Si3Ge (P-4m2) with O on 2.08% of the Si sites (7.5×10²⁰ cm⁻³), ordered alloy, periodic array of neutral dopants, site beside 2 Si and 2 Ge, at the undoped r2SCAN lattice, site symmetry mm2, no spin-orbit coupling by r2SCAN (remark: not checked against measurements) -> Γ→Z conduction valley energy at fraction 0.33 relative to the conduction band edge (undoped host) 0.189 eV
In-doped Si₃Ge (P-4m2, 0.521% of Si sites substituted, 1.9×10²⁰ cm⁻³), ordered (non-random) alloy, ordered array of neutral dopants, site adjacent to 2 Si and 2 Ge atoms, undoped-host r2SCAN cell, site point group C2v, SOC off by r2SCAN (remark: not checked against measurements; another form is close in energy, and other methods may prefer it) -> Γ→Z conduction valley energy at fraction 0.33 relative to the conduction band edge (undoped host) 0.189 eV, change on doping in the energy of the conduction valley at 0.33 of the way from Γ to Z relative to the band edge 0.003 eV